Computed values

rhombohedral BaTiO3 [R3m] / DFT-PBE / relative permittivity ε_r (electronic contribution, averaged over directions) 5.516 / isotropically averaged refractive index n(λ → ∞) 2.349 / optical anisotropy Δn (n_e − n_o) -0.146; vs lab value: BaTiO3 (P4mm): electronic permittivity 5.8 (square of refractive index); BaTiO3 (phase not stated): refractive index 2.4 (single crystal, at 589 nm, described as isotropic); BaTiO3 (tetragonal, P4mm): size of the birefringence 0.055 (single crystal, 298 K, negative, n_c - n_a = -0.055)
cubic Cs2AgSbCl6 / DFT-PBEsol / relative permittivity ε_r (electronic contribution, averaged over directions) 4.845 / isotropically averaged refractive index n(λ → ∞) 2.201 / optical anisotropy Δn (n_e − n_o) 0.000
SrPbTi2O6 [P4mm, #99] / DFT-PBEsol / relative permittivity ε_r (electronic contribution, averaged over directions) 6.812 / isotropically averaged refractive index n(λ → ∞) 2.610; vs lab value: Pb0.5Sr0.5TiO3 (alloy): refractive index 2.27 (film, at 532 nm)
K2PdBrCl3 [Amm2, #38] / DFT-PBEsol / relative permittivity ε_r (electronic contribution, averaged over directions) 2.937 / isotropically averaged refractive index n(λ → ∞) 1.714
TiO2 [P63/mmc, #194] / DFT-PBEsol / relative permittivity ε_r (electronic contribution, averaged over directions) 3.209 / isotropically averaged refractive index n(λ → ∞) 1.791 / optical anisotropy Δn (n_e − n_o) 0.008; vs lab value: TiO2 (phase not stated): refractive index 2.58, size of the birefringence 0.287 (single crystal); TiO2 (rutile, P42/mnm): electronic permittivity 7.37 (weighted mean over directions)
NaLiTa2O6 [R3] / DFT-PBEsol / relative permittivity ε_r (electronic contribution, averaged over directions) 5.115 / isotropically averaged refractive index n(λ → ∞) 2.262 / optical anisotropy Δn (n_e − n_o) 0.011
BeZn5O6 [P31m] / DFT-PBE (remark: doubtful) / relative permittivity ε_r (electronic contribution, averaged over directions) 4.490 / isotropically averaged refractive index n(λ → ∞) 2.119
Al2PAs [R3m, #160] / DFT (LDA) / relative permittivity ε_r (electronic contribution, averaged over directions) 8.939
La4S3OTe2 [C222, #21] / DFT-PBEsol (remark: doubtful) / relative permittivity ε_r (electronic contribution, averaged over directions) 8.771 / isotropically averaged refractive index n(λ → ∞) 2.962
SnGe2N4 [Pm, #6] / DFT (r2SCAN) / relative permittivity ε_r (electronic contribution, averaged over directions) 5.325 / isotropically averaged refractive index n(λ → ∞) 2.308
Tl3AsSe3 [R3m, #160] / DFT-PBE (remark: doubtful) / relative permittivity ε_r (electronic contribution, averaged over directions) 10.39 / isotropically averaged refractive index n(λ → ∞) 3.223; vs lab value: refractive index 3.15 (single crystal, at 3390 nm, light polarisation listed as perpendicular, [100] acoustic wave)
SnSiGeO6 [P1, #1] / DFT-PBEsol / relative permittivity ε_r (electronic contribution, averaged over directions) 3.082 / isotropically averaged refractive index n(λ → ∞) 1.756
Y3BiO4Se2 [Amm2] / DFT-PBEsol / relative permittivity ε_r (electronic contribution, averaged over directions) 7.424 / isotropically averaged refractive index n(λ → ∞) 2.725
Sr2ZrTiO6 [Fm-3m] / DFT-PBEsol / relative permittivity ε_r (electronic contribution, averaged over directions) 5.348 / isotropically averaged refractive index n(λ → ∞) 2.313 / optical anisotropy Δn (n_e − n_o) 0.000
NaNbO3 [C2/c] / DFT-PBEsol / relative permittivity ε_r (electronic contribution, averaged over directions) 3.885 / isotropically averaged refractive index n(λ → ∞) 1.971
MgV2O6 [C2/m] / DFT-PBEsol / relative permittivity ε_r (electronic contribution, averaged over directions) 4.119 / isotropically averaged refractive index n(λ → ∞) 2.030
Zn3CdTe2Se2 [Fmm2, #42] / DFT-PBE (remark: doubtful) / relative permittivity ε_r (electronic contribution, averaged over directions) 9.010 / isotropically averaged refractive index n(λ → ∞) 3.002
MgZnGe2O4 [Pm, #6] / DFT-PBEsol / relative permittivity ε_r (electronic contribution, averaged over directions) 5.006 / isotropically averaged refractive index n(λ → ∞) 2.237
Al4Sb2AsP [P-42m, #111] / DFT-PBE (remark: doubtful) / relative permittivity ε_r (electronic contribution, averaged over directions) 10.93
ScF3 [R-3c] / DFT (r2SCAN) / relative permittivity ε_r (electronic contribution, averaged over directions) 2.124 / isotropically averaged refractive index n(λ → ∞) 1.457 / optical anisotropy Δn (n_e − n_o) 0.000; vs lab value: ScF3 (Pm-3m): refractive index 1.401 (at 589 nm, only one index listed)
HfZr2TiO8 [Amm2, #38] / DFT-PBEsol / relative permittivity ε_r (electronic contribution, averaged over directions) 6.082 / isotropically averaged refractive index n(λ → ∞) 2.466
MgZnIn4O8 [F-43m] / r2SCAN+D4 / relative permittivity ε_r (electronic contribution, averaged over directions) 3.931 / isotropically averaged refractive index n(λ → ∞) 1.983 / optical anisotropy Δn (n_e − n_o) 0.000
BaLi2GeSe4 [I-42m, #121] / DFT-PBEsol (remark: doubtful) / relative permittivity ε_r (electronic contribution, averaged over directions) 6.061 / isotropically averaged refractive index n(λ → ∞) 2.462
ScGa2Al3N6 [Cm, #8] / DFT-PBEsol / relative permittivity ε_r (electronic contribution, averaged over directions) 5.556 / isotropically averaged refractive index n(λ → ∞) 2.357
CuAu-ordered AlGaAs2 / DFT-PBE (remark: doubtful) / relative permittivity ε_r (electronic contribution, averaged over directions) 12.08 / isotropically averaged refractive index n(λ → ∞) 3.476
CsH2PO4 [P21/m, #11] / DFT (r2SCAN) / relative permittivity ε_r (electronic contribution, averaged over directions) 2.337 / isotropically averaged refractive index n(λ → ∞) 1.529; vs lab value: refractive index 1.524 (at 589 nm, greatest principal value, optical microscopy)
LiH [Fm-3m, #225] / r2SCAN+D3(BJ)-ATM / relative permittivity ε_r (electronic contribution, averaged over directions) 3.939; vs lab value: electronic permittivity 3.61
zincblende BP / DFT-PBE / relative permittivity ε_r (electronic contribution, averaged over directions) 9.191; vs lab value: electronic permittivity 8.2 (zinc-blende)
BaSrHf2O6 [Cmmm, #65] / DFT-PBE / relative permittivity ε_r (electronic contribution, averaged over directions) 4.505 / isotropically averaged refractive index n(λ → ∞) 2.122
Sc2GaAl3N6 [C2/m, #12] / DFT-PBE / relative permittivity ε_r (electronic contribution, averaged over directions) 7.573
B1 SrSe / DFT-PBEsol / relative permittivity ε_r (electronic contribution, averaged over directions) 5.413 / isotropically averaged refractive index n(λ → ∞) 2.326 / optical anisotropy Δn (n_e − n_o) 0.000; vs lab value: electronic permittivity 4.24, refractive index 2.22 (at 589 nm)
zincblende GaN / DFT-PBEsol / relative permittivity ε_r (electronic contribution, averaged over directions) 5.968 / isotropically averaged refractive index n(λ → ∞) 2.443 / optical anisotropy Δn (n_e − n_o) 0.000; vs lab value: electronic permittivity 5.35 (zinc blende, single crystal, 300 K), refractive index 2.5 (zincblende, at 413 nm)